DFT results

formula; case; method; remark; shortest Ti–O bond length [Å]; longest Ti–O bond length [Å]; shortest Ti–O bond length to the surface [Å]; maximum Ti–O bond distance to the substrate [Å]; vertical distance above the highest heavy atom of the adsorbate-free surface [Å]
hydroxylated (001) face of anatase-phase TiO₂ bearing 4.7 terminal OH groups per square nanometer; "Ti atom (in C3H8O2Ti; bonded to 2 O, and to 2 O of the surface) of the adsorbed product of the step (O)2Ti(OiPr)2* + H2O → (O)2Ti(OH)(OiPr)* + iPrOH (earlier: Ti(OiPr)4 binds at O-H and loses OiPr as iPrOH, then the grafted group loses OiPr as iPrOH to another O-H), θ = 0.78 nm⁻²"; r2SCAN+rVV10; "the real surface's full reconstruction is left out; the product may have lower forms"; 1.77; 1.83; 1.80; 1.81; 1.1